DFT results

formula & system & method & remark & vertical level above valence band of β-Ga2O3 (charge +1 to +2) [eV] & E_relax after vertical transition (+1 → +2) [eV] & ΔQ (+2/+1) [amu^½ Å] \\
\hline
an O vacancy near the interface of amorphous SiO2 on β-Ga2O3(-201) & 3.8 Å into the β-Ga2O3 from interface 2, at a site bonded to 3 Ga & HSE06 hybrid DFT & one site in one model; a metastable level; this method missed its lab check; includes rebonding & 0.87 & 2.19 & 9.3 \\